When monoclinic CdNiTe2 in Cm is calculated with DFT (PBEsol), the mean atomic volume is 27.3 A^3/atom. When trigonal BeCdNCl in P3m1 is calculated with DFT (PBEsol), the mean atomic volume is 17.2 A^3/atom. We ran r2SCAN meta-GGA on a sheet of SnSe (-1% biaxial strain in its plane) (remark: doubtful: it relaxed to a cell whose proportions differ from the given one's by over 8%) and found that its effective mass of electrons is 0.19 m_0. When orthorhombic AuCdSi in Fmmm is calculated with AM05 (remark: doubtful: it includes the strain energy of another functional's geometry), the ΔH_f is 0.13 eV/atom. When rhombohedral Cd7S5Se2 in R3m (biaxially strained by -4.5% in the (0001) plane) is calculated with MACE-MPA-0 (machine-learned potential), the mean atomic volume is 25.9 A^3/atom. When rhombohedral ordered CdSe0.5Te0.5 in R-3m is calculated with r2SCAN meta-GGA, the mean atomic volume is 25.6 A^3/atom. When a free-standing 2D crystal of BiBr3 is calculated with revPBE, the calculated smallest direct gap is 3.164 eV. When monoclinic ordered Cd0.25Zn0.75O in Pm is calculated with revPBE+D3(BJ) (remark: doubtful: it includes the strain energy of another functional's geometry), the ΔH_f is -1.21 eV/atom. We ran DFT (PBEsol) on hexagonal Mg3Ge in P63/m and found that its mean atomic volume is 20.4 A^3/atom. When KAgO in I4/mmm (+1.5% shear strain between [110] and [001]) is calculated with DFT (PBEsol) (remark: doubtful), the hole effective mass (harmonic mean over directions) is 3.019 m_0. We ran DFT (PBE) on monoclinic Zr2TiMoSi8 in P2 (under uniaxial strain of +2% in the [100] direction) and found that its mean atomic volume is 15.3 A^3/atom. When rhombohedral ordered CdS0.6Se0.4 in R3m (under an applied pressure of 8 GPa) is calculated with PET-OMat-S (machine-learned potential), the mean atomic volume is 24.4 A^3/atom. When a free-standing 2D crystal of TiSnS2Se2 (in the HfSnS2Se2 lattice) is calculated with DFT-LDA, the workfunction is 6.29 eV. We ran PET-OMat-S (machine-learned potential) on Ca5ZnO6 in P-6m2 (+1.5% biaxial strain in the (0001) plane) and found that its strain energy E_s is 3.525 meV atom⁻¹ and its half-trace of the in-plane stress tensor (compression negative) is 2.253 GPa. We ran PET-OMAD-S (machine-learned potential) on orthorhombic TaVN2 in Pmm2 (under uniaxial strain of -3% in the [100] direction) and found that its strain energy E_s is 19.84 meV atom⁻¹ and its uniaxial stress σ (positive in tension) is -22.48 GPa. When HfTi5C2N2 in C2 is calculated with MACE-MPA-0 (machine-learned potential), the minimum optical phonon frequency ω_min at the Γ point (imaginary modes negative) is 142.1 1/cm. We ran PW91 on hexagonal HfMoN2 in P-6m2 (remark: doubtful: it includes the strain energy of another functional's geometry) and found that its ΔH_f is -1.17 eV/atom. When trigonal BiSbTe in P3m1 is calculated with PBE+D3(BJ), the mean atomic volume is 32.3 A^3/atom. We ran DFT (PBE) on orthorhombic ordered NbAs0.5P0.5 in Imm2 and found that its density of states N(E) averaged over approximately E_F ± 0.4 eV is 0.287 states/eV per atom. When tetragonal MnCo2Pd in P4mm is calculated with PET-OMat-S (machine-learned potential), the K_0 is 153 GPa. When orthorhombic Hf3Nb5C2N6 in Amm2 (biaxially strained by +1% in the (001) plane) is calculated with DFT (PBE), the density of states N(E) averaged over approximately E_F ± 0.4 eV is 0.365 states/eV per atom and the half-trace of the in-plane stress tensor (compression negative) is 5.049 GPa. When orthorhombic ordered Zr0.5Ti0.5Si in Pmn21 (under uniaxial strain of +3% in the [100] direction) is calculated with DFT (PBE), the density of states N(E) averaged over approximately E_F ± 0.2 eV is 0.300 states/eV per atom, the strain energy E_s is 8.197 meV atom⁻¹ and the uniaxial stress σ (positive in tension) is 5.445 GPa. We ran AM05 on YScIn2N4 in Imma (Imma order with 62% unlike pairs) (remark: doubtful: the gap is so narrow that the bands may be inverted) and found that its effective mass of electrons is 0.10 m_0. When rhombohedral MnCoNi2 in R3m is calculated with DFT (PBEsol), the mean atomic volume is 11.0 A^3/atom. When double perovskite Sr2MgWO6 in I4/m (under uniaxial strain of -0.5% in the [001] direction) is calculated with DFT (PBE) (remark: doubtful), the hole effective mass (harmonic mean over directions) is 1.861 m_0. We ran RPBE on GaAl2NAs2 in P3m1 and found that its mean atomic volume is 19.8 A^3/atom. We ran DFT (PBE) on cubic InAlO3 in Pm-3m (remark: without LO-TO splitting) and found that its highest phonon wavenumber at q = 0 (without LO–TO splitting) is 759 1/cm. When cubic La3ScBr3 in Pm-3m is calculated with DFT (PBE), the mean atomic volume is 34.6 A^3/atom. When triclinic ordered Hf0.5Ti0.5Br2.5Cl1.5 in P1 (biaxially strained by -3% in the (001) plane) is calculated with PBE+D3(BJ) (remark: doubtful), the effective mass of electrons is 3.97 m_0. We ran DFT (PBEsol) on Sc3Ga2N5 in I4/mmm (+2% biaxial strain in the (100) plane) and found that its mean atomic volume is 10.9 A^3/atom. We ran MACE-MPA-0 (machine-learned potential) on orthorhombic In3GaN3Sb in Pmm2 and found that its mean atomic volume is 18.1 A^3/atom. When a sheet of SnS is calculated with HSE03, the IP is 4.67 eV.